- BaLi2SiTe3Se (Cm): r2SCAN meta-GGA aggregate shear-wave velocity VS 1.857 km/s, θD from elastic constants 197.7 K
- CoPtNi2N (P4/mmm): GGA-PBEsol (remark: not the ground state) aggregate shear-wave velocity VS 2.661 km/s, θD from elastic constants 406.2 K
- orthorhombic Zn2Pd3CdMg2 (Immm, No. 71): PET-MAD-S 1.6 (machine-learned potential) aggregate shear-wave velocity VS 2.145 km/s, θD from elastic constants 285.9 K
- triclinic SnCdAgCuSSe3 (P1, No. 1): GGA-PBEsol aggregate shear-wave velocity VS 1.781 km/s, θD from elastic constants 205.3 K
- orthorhombic HgSrBaP2 (Cmc2_1, No. 36): GGA-PBEsol aggregate shear-wave velocity VS 2.180 km/s, θD from elastic constants 239.0 K
- orthorhombic Al4As3Bi (Amm2, No. 38): r2SCAN meta-GGA aggregate shear-wave velocity VS 2.933 km/s, θD from elastic constants 331.7 K
- La3Pt6Cu2Au (C2/m): GGA-PBEsol aggregate shear-wave velocity VS 1.508 km/s, θD from elastic constants 193.0 K
- Ca2Mg2SnGe (Imma): HSE06 hybrid DFT aggregate shear-wave velocity VS 3.131 km/s, θD from elastic constants 348.4 K
- orthorhombic PdRb2O2 (Immm, No. 71): DFT-LDA aggregate shear-wave velocity VS 2.269 km/s, θD from elastic constants 295.2 K
- rhombohedral Ti2MgCaO6 (R3, No. 146): GGA-PBEsol aggregate shear-wave velocity VS 4.392 km/s, θD from elastic constants 656.1 K
- orthorhombic NbInTlKTe4 (I222, No. 23): GGA-PBEsol aggregate shear-wave velocity VS 0.949 km/s, θD from elastic constants 97.92 K
- Au3NbSe2STe (Cm): PET-OMat-S+D3(BJ) (machine-learned potential) aggregate shear-wave velocity VS 1.423 km/s, θD from elastic constants 157.5 K
- Ti3Pt3SnSi2 (Imm2): GGA-PBEsol aggregate shear-wave velocity VS 2.708 km/s, θD from elastic constants 347.5 K
- Cs3RbAu2HCl (Pm): PET-OMat-S (machine-learned potential) aggregate shear-wave velocity VS 1.073 km/s, θD from elastic constants 100.7 K
- orthorhombic AlVNb2N2 (Imm2, No. 44): GGA-PBEsol aggregate shear-wave velocity VS 3.762 km/s, θD from elastic constants 542.3 K
- orthorhombic MgSr2Sb2 (Cmc2_1, No. 36): GGA-PBEsol aggregate shear-wave velocity VS 2.101 km/s, θD from elastic constants 216.5 K
- tetragonal Zn2CaSrCl8 (I-4, No. 82): GGA-PBEsol aggregate shear-wave velocity VS 2.171 km/s, θD from elastic constants 252.7 K
- orthorhombic ordered Ga0.2Al0.8N (Immm, No. 71): GGA-PBEsol aggregate shear-wave velocity VS 6.546 km/s, θD from elastic constants 1052 K
- monoclinic SrRa2SeS2 (C2/c, No. 15): PET-MAD-S 1.6+D3(BJ) (machine-learned potential) aggregate shear-wave velocity VS 2.059 km/s, θD from elastic constants 211.4 K
- Ru2PtNi (Cmmm): HSE03 aggregate shear-wave velocity VS 3.235 km/s, θD from elastic constants 454.6 K
- triclinic Sn7InAu2 (P1, No. 1): GGA-PBEsol aggregate shear-wave velocity VS 1.410 km/s, θD from elastic constants 162.4 K
- monoclinic Au6Sb3TeSe2 (Cm, No. 8): PET-OMAD-S (machine-learned potential) aggregate shear-wave velocity VS 1.319 km/s, θD from elastic constants 158.3 K
- CsLiCdTeSe (C2221): PET-OMat-S (machine-learned potential) aggregate shear-wave velocity VS 1.315 km/s, θD from elastic constants 136.8 K
- triclinic Al2Cd2ZnSe6 (P1, No. 1): SevenNet-0 (machine-learned potential) aggregate shear-wave velocity VS 1.823 km/s, θD from elastic constants 200.7 K